low-temperature phase MnBi [P6₃/mmc, hexagonal], (112̄2) slab, top layer half a plane of Mn, then Bi
functional: DFT-r2SCAN
workfunction: 4.2 eV

4H-SiC, As replacing Si neighboring S replacing C
functional: DFT-HSE06
defect magnetic moment μ in the q = +3 state: 0 Bohr magnetons
defect magnetic moment μ in the q = +2 state: 1 Bohr magnetons
defect magnetic moment μ in the q = +1 state: 0 Bohr magnetons

Sr₄Bi₂O₉ [P2₁/c, monoclinic], vacant Sr site, site 4e at 0.16 0.0 0.67
functional: r²SCAN with HSE06 band edges
number of unpaired spins in charge state +4: 0.00
number of unpaired spins in charge state +3: 1
number of unpaired spins in charge state +2: 0.00
number of unpaired spins in charge state +1: 1
number of unpaired spins in charge state 0: 0.00
number of unpaired spins in charge state -2: 0.00

BaV₃O₈ [P1̄, triclinic], (102) slab, top layer half a plane of O, then O, from the bulk band edges
functional: DFT-HSE06
electron affinity χ: 4.8 eV

BaNiF₆ [R3̄m, rhombohedral], (112̄0) slab, top layer 2 F, then BaNiF₂, from the bulk band edges
functional: DFT-HSE06
ionization energy: 10.6 eV

La₂O₂Se [P3̄m1, trigonal], Mg replacing La, in the growth that favours it most
functional: r²SCAN with HSE06 band edges
remark: further charges may be stable
formation energy in the 0 charge state with the Fermi level at the valence band maximum: 2.74 eV
formation energy in the -1 charge state with the Fermi level at the valence band maximum: 3.30 eV

paracostibite CoSbS, Br replacing S, in the growth that favours it most
functional: r²SCAN with HSE06 band edges
remark: further charges may be stable
formation energy with the Fermi level at midgap: 1.79 eV

Cu₂MnSn [Fm3̄m, cubic], (100) slab, top layer half a plane of Cu, then MnSn
functional: DFT-r2SCAN
workfunction: 4.3 eV

α-WB [I41/amd], dilute Rh solute
functional: DFT-r2SCAN
remark: it replaces W
solution enthalpy at the solid solubility limit: 0.98 eV
volume difference relative to the pure host: -0.3 Å³ per solute atom

ScSbSe₃ [R3m, rhombohedral], Te replacing Sb, in the growth that favours it most
functional: r²SCAN+rVV10 with HSE06 band edges
remark: further charges may be stable
formation energy in the +1 charge state with the Fermi level at the valence band maximum: 0.40 eV
formation energy in the -1 charge state with the Fermi level at the valence band maximum: 1.16 eV
formation energy in the -2 charge state with the Fermi level at the valence band maximum: 1.56 eV
formation energy in the -3 charge state with the Fermi level at the valence band maximum: 1.70 eV

hexagonal BN, N-on-B antisite neighboring a N-on-B antisite
functional: PBE0
binding energy Eb (> 0 is attractive) for N_B¹⁺ + N_B¹⁺ ⇌ (N_B–N_B)²⁺: -1.19 eV
binding energy Eb (> 0 is attractive) for N_B⁰ + N_B¹⁺ ⇌ (N_B–N_B)¹⁺: -0.11 eV
binding energy Eb (> 0 is attractive) for N_B⁰ + N_B⁰ ⇌ (N_B–N_B)⁰: 0.08 eV

Co2FeSi [Fm-3m], neutral Fe vacancy, Fe-rich
functional: DFT-r2SCAN
formation energy E_f: 1.1 eV

InGaZnO₄ [P2/m, monoclinic], N replacing O neighboring a Zn-on-Ga antisite, an ordered alloy
functional: PBE0
remark: the host may rearrange around N_O–Zn_Ga(+4); N_O–Zn_Ga(+4) may not be converged; N_O(+4) may not be converged
binding energy Eb (> 0 is attractive) for N_O⁴⁺ + Zn_Ga⁰ ⇌ (N_O–Zn_Ga)⁴⁺: 1.70 eV

WN [Cm], (001) surface, ending in W over N
functional: DFT-r2SCAN
workfunction: 4.1 eV
experiment: WN (phase not stated): work function = 5 eV

Pb2ZrTiO6 [I4mm], (100) surface, ending in 2 O over Pb2ZrTiO2
functional: DFT-r2SCAN
azimuthally averaged tensile surface stress: 0.7 N/m

KZn₄P₃ [R3̄m, rhombohedral], interstitial H atom
functional: r²SCAN with HSE06 band edges
(1+/1−) charge transition level above the VBM: 0.75 eV
(1+/1−) charge transition level below the CBM: 0.45 eV